## orthorhombic FeTeSe in Pmn2_1, No. 31, uniaxially strained by +0.75% along [010]
DFT-PBEsol results
remark: without LO-TO splitting
top optical phonon: 293 cm-1

## tetragonal CaAl2 in I4/mmm, No. 139
AM05 results
remark: without LO-TO splitting
top optical phonon: 274 cm-1

## monoclinic AgCuAl2 in P2/m, No. 10, +1.2% biaxial strain parallel to (001)
EAM (force field) results
remark: doubtful: it relaxed to a cell whose proportions differ from the given one's by over 8%; without LO-TO splitting
top optical phonon: 312 cm-1

## Zr5Al2C3 in R-3m
PET-OMAD-S (machine-learned potential) results
remark: without LO-TO splitting
top optical phonon: 577 cm-1

## HfSe2, 2D sheet, uniaxial strain of +2.4% in the sheet plane, transverse to the shortest primitive vector
MACE-MPA-0 (machine-learned potential) results
remark: without LO-TO splitting
top optical phonon: 204 cm-1

## rock-salt LaAs in Fm-3m
SevenNet-l3i5 (machine-learned potential) results
remark: without LO-TO splitting
top optical phonon: 102 cm-1

## cubic Rb2S in Fm-3m, No. 225, using the K2S cell parameters
DFT-PBE results
remark: without LO-TO splitting
top optical phonon: 178 cm-1

## trigonal ordered Hf0.25Zr0.75S0.25Se1.75 in P3m1, No. 156
PET-OMat-S+D3(BJ) (machine-learned potential) results
remark: without LO-TO splitting
top optical phonon: 317 cm-1